rev-vdW-DF2 run on SiF2I2/HfSi(210) adsorption system (Si-terminated surface, crystal axes chosen so that b < c < a) (remark: an adsorbate has partly split) finished: shortest bond from adsorbate Si to surface Hf = 2.71 Å, shortest bond from adsorbate I to surface Hf = 3.02 Å, F-Si bond length within the adsorbate = 1.62 Å, longest Si-I bond length within the adsorbate = 3.05 Å